Computed values

amorphous WO3 with 4.1 OH per nm² (a model of tungsten's native oxide), reaction O-H* + MoCp2H2 → O-MoH2(C5H5)* + CpH (MoCp2H2 = bis(cyclopentadienyl)dihydridomolybdenum), 1.46 nm² cell; HSE06-D3(BJ)//r2SCAN+rVV10 (remark: r2SCAN+rVV10 missed its lab check on barriers; one patch of a glass that a learned potential made); transition-state energy relative to the adsorbed state 0.91 eV; E_TS relative to the separated reactants -0.45 eV
Si0.5Ge0.5(100)-(2×1) with its dimer atoms each bearing one Cl, etch step Cl2(g) → Cl (held as an anion, near the surface but with no covalent bond to it) + Cl (on the site's own Si and its neighbour Ge), with the surface's Si-Ge parted (the first reaction of Cl2 near the Si-Ge back bond of (*Ge)(*GeCl)(*Si)SiCl), 1.22 nm² surface cell; r2SCAN+rVV10 (remark: this method missed its lab check on barriers; another bond may react more easily; one random arrangement of the alloy); intrinsic barrier from the adsorbed state 0.53 eV; transition state energy with respect to the separated reactants 0.33 eV; activation barrier in the reverse direction 0.62 eV; overall activation energy, taken as the largest climb from any state to a later one 0.53 eV
bare Pt(111), reaction Ru(dmbd)(CO)3 → C9H9O3Ru* + H* (dissociative adsorption; dmbd = 2,3-dimethylbutadiene), 1.07 nm² cell; RPBE//r2SCAN+rVV10 (remark: r2SCAN+rVV10 missed its lab check on barriers; a higher saddle may lie on the way; its electronic state is in doubt); forward reaction barrier from the adsorbed state 1.30 eV; E_TS relative to separated reactants 1.38 eV; ΔE‡_rev 0.87 eV; overall reaction barrier, maximum energy rise from any state to a subsequent state 1.38 eV
dimerized Si(100)-(2×1) with one terminal Si-H bond per dimer atom, etch step (*Si)2(*SiH)SiH + NF2(g) → (*Si)2(*SiH)Si• + NHF2(g) (NF2• taking H), 1.18 nm² surface cell; HSE06-D3(BJ)//r2SCAN+rVV10 (remark: this method missed its lab check on barriers; semilocal DFT tends to lower or remove radicals' barriers); ΔE‡ relative to the adsorbed reactants 0.50 eV; TS energy relative to isolated reactants 0.40 eV; reverse barrier from the adsorbed products 0.46 eV; overall activation barrier including desorption (largest uphill energy difference from any state to a later one) 0.50 eV
amorphous-state HfF4, ligand transfer F* + Hhfac → hfac* + HF, which hands hfac to a top Hf atom (originally bonded to 6 F), 1.39 nm² surface cell; r2SCAN+rVV10 (remark: this method missed its lab check on barriers; a lower path may exist; one site of one small amorphous model; the saddle may be that of another motion); intrinsic barrier from the adsorbed state 1.54 eV; transition state energy with respect to the separated reactants 0.01 eV; reverse barrier from the adsorbed products 0.02 eV
strained Si0.75Ge0.25(001)-(2×1):H, lattice-matched in plane to Si (strain −1.0%), reaction H* + H* → H2(g) (recombinative desorption) at neighbouring atoms of two dimers in one row (Si-H and Si-H), 2.36 nm² surface cell; rev-vdW-DF2//r2SCAN+rVV10 (remark: r2SCAN+rVV10 missed its lab check on barriers; one random arrangement of the alloy); ΔE‡ 2.10 eV; reverse barrier from the adsorbed products -0.09 eV; overall barrier height, largest energy difference between any state and a later, higher one, counting desorption 2.27 eV
clean GaN(10-10), reaction AlCl3(g) → AlCl2* + Cl* (dissociative adsorption; AlCl2 goes to the N atom and Cl to the Ga atom) at two top atoms that surface each other across a trough (bare Ga and bare N), 1.32 nm² cell; RPBE//r2SCAN+rVV10 (remark: r2SCAN+rVV10 missed its lab check on barriers); forward reaction barrier from the adsorbed state 0.19 eV; E_TS relative to separated reactants -1.82 eV; activation energy of the reverse reaction starting from an intermediate 0.14 eV
GeO2 with an amorphous structure, reaction Ge-O + H2O → Ge-OH + H-O of one molecule with one Ge-O bond, for one representative 1.76 Å Ge–O bond, attacked Ge coordinated by 4 O, leaving O by 2 Ge, Ge–O–Ge angle 126°; PBE0-D3(BJ) on r2SCAN+rVV10 geometries (remark: barely checked against measurements; a learned potential made the glass; other bonds change too; probably about 0.2 eV too low, to judge by coupled cluster on molecules; the highest of 2 saddles; includes the molecule's move from another atom, where it may react more easily); activation energy E_a from the lowest-energy pre-reaction state at the bond 1.49 eV
am-Al2O3 with 7.2 F per nm² of surface, ligand transfer F* + AlCl(CH3)2 → Cl* + AlF(CH3)2, which hands Cl to a top Al atom (originally bonded to 2 O and 2 F), 1.11 nm² surface cell; rev-vdW-DF2//r2SCAN+rVV10 (remark: r2SCAN+rVV10 missed its lab check on barriers; a higher saddle may lie on the way; one patch of a glass that a learned potential made; the surface is metastable, as it has a lower form); intrinsic barrier from the adsorbed state 0.73 eV; transition state energy with respect to the separated reactants -0.98 eV; reverse barrier from the adsorbed products 0.05 eV; maximum energy climb along the path through desorption, from any state to a later one 1.71 eV
amorphous SiO2 with 4.1 OH per nm², reaction O-H* + SiCl4 → O-SiCl3* + HCl, 1.45 nm² cell; rev-vdW-DF2//r2SCAN+rVV10 (remark: r2SCAN+rVV10 missed its lab check on barriers; one patch of a glass that a learned potential made; the adsorbed and transition states count from slightly different forms of the surface; the slab has a lower form); transition-state energy relative to the adsorbed state 1.12 eV
bare Ru(0001), reaction C2F3O2* → CF3* + CO2 at a full inhibitor layer of CF3COOH (bound by CF3COOH → C2O2F3* + ½ H2; 6.3 per nm²), 1.57 nm² cell; r2SCAN+rVV10 (remark: this method missed its lab check on layers' densities and losses; other bonds change too); energy barrier to reaction 2.06 eV; energy of reaction to the separated products 0.23 eV
hydroxylated monoclinic HfO2(-111) with 2.3×10¹⁴ cm⁻² terminal and 2.3×10¹⁴ cm⁻² bridging OH groups, reaction O-Hf(C5H5)(NMe2)2* + O3 → O-Hf(C5H5)(NMe2)(NMeCH2-OOOH)* (oxidant's insertion; following O-H* + HfCp(NMe2)3 → O-Hf(C5H5)(NMe2)2* + HNMe2; the grafted Hf is bonded to two O of the surface), 1.31 nm² surface cell; RPBE//r2SCAN+rVV10 (remark: not checked against measurements; a barrierless path may exist; a higher saddle may lie on the way; an electron probably moves on adsorption; its electronic state is in doubt; one determinant describes ozone poorly; the surface has already gained unpaired spins); forward reaction barrier from the adsorbed state 0.89 eV
fluorinated w-ZnO(10-10) (11.9 F/nm²), ligand transfer F* + BBr3 → Br* + BFBr2, which hands Br to a top Zn atom (originally bonded to 4 F and 1 O), 1.34 nm² surface cell; HSE06-D3(BJ)//r2SCAN+rVV10 (remark: r2SCAN+rVV10 missed its lab check on barriers; a barrierless path may exist; a higher saddle may lie on the way; much of the barrier may be the way back from a partly reacted state; the barrier may be largely the molecule's release from another site; the surface is metastable, as it has a lower form); intrinsic barrier from the adsorbed state 0.65 eV; transition state energy with respect to the separated reactants -0.47 eV; reverse barrier from the adsorbed products 2.05 eV; maximum energy climb along the path through desorption, from any state to a later one 1.05 eV
hydroxylated β-Ga2O3(010), with 5.8 terminal OH and 5.8 bridging OH per nm², reaction O-H* + InMe2(dmp) → O-InMe(dmp)* + CH4 (first ligand exchange; dmp = 3-dimethylaminopropyl), 1.37 nm² cell; RPBE//r2SCAN+rVV10 (remark: r2SCAN+rVV10 missed its lab check on barriers; a higher saddle may lie on the way; a lower path may exist); forward reaction barrier from the adsorbed state 0.61 eV; E_TS relative to separated reactants 1.18 eV; overall barrier height, largest energy difference between any state and a later, higher one, counting desorption 1.18 eV
clean (110) surface of tungsten, reaction HfCp(OMe)3 → Hf(C5H5)(OMe)2* + OMe* (HfCp(OMe)3 = (cyclopentadienyl)trimethoxohafnium), 1.13 nm² supercell; rev-vdW-DF2//r2SCAN+rVV10 (remark: r2SCAN+rVV10 missed its lab check on barriers); transition-state energy relative to the adsorbed state 0.53 eV; E_TS relative to the separated reactants -2.77 eV
clean Ge(001)-2×1, reaction NH3(g) → NH2* + H* (dissociative adsorption) at neighbouring atoms of two dimers in one row (bare Ge and bare Ge), 2.56 nm² cell; r2SCAN+rVV10 (remark: this method missed its lab check on barriers); forward reaction barrier from the adsorbed state 1.28 eV; E_TS relative to separated reactants 0.05 eV; ΔE‡_rev 0.88 eV
hydroxylated tetragonal SrTiO3(001), SrO-ended, with 3.3 OH that bridge two Sr and 3.3 lattice OH per nm², etch step *Sr + *OH + HF(g) → *Sr-F + H2O(g) (HF turning OH into H2O, with its F going to Sr), 1.21 nm² surface cell; r2SCAN+rVV10 (remark: not checked against measurements; no saddle was found; the surface is metastable, as it has a lower form); activation energy from the initial state 0.00 eV
hydroxylated monoclinic ZrO2(-111), with 4.5 bridging OH per nm², carrying the product of O-H* + RuO4 → O-RuO3(OH)*, reaction RuO3(OH)* + H2 → RuHO3* + H2O, 1.33 nm² supercell; r2SCAN+rVV10 (remark: not checked against measurements); transition-state energy relative to the adsorbed state 1.19 eV; E_TS relative to the separated reactants 1.09 eV; E(adsorbed products) − E(separated reactants) 0.17 eV; energy of the separated products relative to the separated reactants 1.10 eV; ΔE, separated reactants → separated products, annealed surface 0.38 eV; energy cost of desorbing the volatile by-product 0.93 eV
Mo(110) with 8.0 O/nm² on the terrace, etch step *MoO + *O → MoO2(g) (the Mo is an adatom, and takes O from the terrace), 1.12 nm² surface cell; rev-vdW-DF2//r2SCAN+rVV10 (remark: not checked against measurements); activation energy from the initial state 0.54 eV; reverse barrier from the adsorbed products 0.20 eV
otherwise H-covered 4H-SiC(000-1) with bilayer steps, reaction H2(g) + Cl* → H* + HCl(g) (exchange with a surface group; the two bonds swap partners) at a surface Si atom at a step's edge, a neighbouring Si bears H, 2.62 nm² cell; rev-vdW-DF2//r2SCAN+rVV10 (remark: not checked against measurements); forward reaction barrier from the adsorbed state 2.40 eV; E_TS relative to separated reactants 2.35 eV; reverse barrier from the adsorbed products 1.65 eV
clean C54-TiSi2(001), reaction RuCpEt(CO)2 → Ru(C5H5)(CO)2* + Et* (RuCpEt(CO)2 = dicarbonyl(cyclopentadienyl)(ethyl)ruthenium), 1.57 nm² supercell; optB88-vdW//r2SCAN+rVV10 (remark: r2SCAN+rVV10 missed its lab check on barriers; a higher saddle may lie on the way; includes a rearrangement of the surface; the adsorbed molecule has a nearly broken bond; the slab has a lower form); transition-state energy relative to the adsorbed state 1.07 eV
unpassivated clean AlAs(110) surface, reaction Sn (adatom) + Al (top layer) → Sn (top layer) + Al (adatom) (an adatom's exchange into the top layer), 1.36 nm² surface cell; rev-vdW-DF2//r2SCAN+rVV10 (remark: not checked against measurements; a structure isn't fully relaxed); ΔE‡ 1.43 eV; ΔE‡_rev 0.88 eV
monolayer MoS2, with one top S in 16 missing, etch step Cl2(g) → Cl (held as an anion, near the surface but with no covalent bond to it) + Cl (on 3 Mo) (Cl2 breaking its Cl-Cl bond), 1.40 nm² surface cell; r2SCAN+rVV10 (remark: not checked against measurements; no saddle was found); activation energy relative to the start of the reaction path 0.00 eV
amorphous SiO2 containing one OH for every six silicon atoms (simulated as Si36O75H6), reaction Si-OH + HCl → Si-Cl + H2O of one molecule with one Si-OH bond, at the bond with the lowest TS energy found; PBE0-D3(BJ) on r2SCAN+rVV10 geometries (remark: barely checked against measurements; the glass is a bond-switching model; probably about 0.2 eV too low, to judge by coupled cluster on molecules); activation energy E_a from the lowest-energy pre-reaction state at the bond 0.93 eV